Computed values

r²SCAN run on EuO (Fm-3m) finished: magnetization M = 3.49 μ_B/atom [lab value: saturation moment per atom 3.5 μB (rock salt, low-temperature limit)]
HSE06 with spin-orbit coupling run on MgMoO₃ (C2/m) finished: minimum direct gap minus fundamental gap from HSE06 with spin-orbit coupling = 0.06 eV, SOC-induced band gap narrowing (HSE06) = -0.01 eV
HSE (33% exact exchange) defect energies with mass action run on 20% CuBr-alloyed CuI:Se (N_Se = 10^16.5 cm⁻³, T_growth = 350 °C, anion share = 0.55) finished: log₁₀ of the valence-band hole concentration in cm⁻³ = 18.91, log10 of the compensating charge density in e/cm³ = 14.88, log₁₀ of the solubility C_sol in cm⁻³ = 18.11, chemical-potential supersaturation = -0.200 eV
VASP (PBEsol) run on 5% WS₂-alloyed WSe₂:Ta (N_Ta = 10^20.61 cm⁻³, T_growth = 1100 °C, anion share = 0.8) (remark: an upper limit) finished: log10 of the compensating charge density in e/cm³ = 12
Our DFT code (PBEsol) run on HfO2: monoclinic HfO2 with 1 F, 3 O and 1 Si added, and 1 Hf removed, in charge state −1, structure 520d21 finished: E − E_initial = -2.68 eV
Our DFT code (r²SCAN) run on 4H-SiC sample with 10^19.95 aluminum impurity atoms per cubic centimeter, grown at an anion share of 1 and a temperature of 2000 °C finished: log₁₀ of the valence-band hole concentration in cm⁻³ = 19.32, acceptor ionisation energy = 0.160 eV, log₁₀ of the solubility C_sol in cm⁻³ = 20.47, chemical-potential supersaturation = -0.521 eV
r²SCAN run on LiBeP (P4/nmm) finished: ρ_calc = 1.99 g/cc, energy relative to competing phases = -127 meV atom⁻¹, cohesive energy = 3.59 eV/atom [lab value: density 1.98 g/cm³ (anti-PbFCl type)]
a learned potential, on slabs that it relaxed and DFT didn't run on Zn (P-3m1), face: (0 0 1) finished: Wulff-averaged surface energy from slabs optimized by a machine learning interatomic potential without DFT relaxation = 0.73 J m-2, percentage area of the dominant form in the equilibrium habit, from slabs optimised with a machine-learned interatomic potential and not DFT = 38 %, flatness of the Wulff construction from slabs optimized with a machine-learned interatomic potential and not with DFT = 1.44, elongation of the equilibrium crystal shape from slabs relaxed with a machine-learned potential rather than DFT = 1, Wulff shape sphericity (MLIP-relaxed slabs, no DFT relaxation) = 0.86, A({001})/A_total in the Wulff construction (slabs relaxed by MLIP only, not DFT) = 38 %
r²SCAN run on Cs₄Rb₆Cd₂O₇ (P-1) finished: cell volume per atom = 27.7 Å3/atom
GGA-PBEsol run on BaAuSi (P2₁3) finished: formation enthalpy = -0.66 eV/atom
r²SCAN run on (1 0 0)-oriented B2 PdCu surface (Pm-3m) finished: γ_surf = 1.90 J m-2
r²SCAN+rVV10 run on RaNiPdSi₂ (Pbcm) finished: formation enthalpy = -0.60 eV/atom
HSE run on zircon-type HoAsO₄ (remark: 4f levels left out) finished: calculated min. direct gap = 6.27 eV
r²SCAN run on TlBe₂F₅ (P321) finished: ρ_calc = 4.61 g/cc, energy relative to competing phases = 3 meV atom⁻¹, cohesive energy = 4.89 eV/atom
HSE06, with the vacuum from r²SCAN+rVV10 run on (1 1 0)-oriented Rb₂TiCl₄F₂ surface (C2/m) finished: ionization potential from the HSE06 hybrid functional = 7.61 eV, HSE06 electron affinity = 4.12 eV
r²SCAN run on PbCe2N2 (I4/mmm) finished: magnetization M = 0.00 μ_B/atom